Calculated properties

Within r2SCAN meta-GGA, the F_i–F_i center in Ge (at the measured lattice, charge 0) is found to have a mean Bader charge per atom for 2 Ge atoms lying 1.7 Å from the defect center of 0.62 e, a mean Bader charge per atom for 4 Ge atoms lying 3.1 Å from the defect center of 0.02 e, a mean Bader charge per atom for 2 Ge atoms lying 3.4 Å from the defect center of 0.03 e, a mean Bader charge per atom for 4 Ge atoms lying 4.1 Å from the defect center of 0.03 e, a mean Bader charge per atom for 2 Ge atoms lying 4.2 Å from the defect center of 0.02 e and a mean Bader charge per atom for 2 Ge atoms lying 5.3 Å from the defect center of -0.01 e.